SevenNet-l3i5+D3(BJ) (machine-learned potential) gives monoclinic MgThI₂Br₄ (C2/m, No. 12) a maximum zone-centre vibrational frequency of the computational cell of 254.0 cm⁻¹ and a MgThI₆–MgThBr₆ mixing energy (P3̄1m endmembers as reference) of 7.138 meV per atom. r2SCAN meta-GGA predicts that Ta2Ag (P4/nmm) (on the lattice of Ta2Pd) has an electronic DOS in a window of about ±0.2 eV centered on the Fermi energy of 0.570 states/eV per atom. PET-OMAD-S (machine-learned potential) gives La2AsS (P4/mmm) an atomic volume of 26.9 Å³ per atom. WC predicts that tetragonal BaCu₂Si₂N (I4/mmm, No. 139) has an electronic DOS in a window of about ±0.2 eV centered on the Fermi energy of 0.304 states/eV per atom.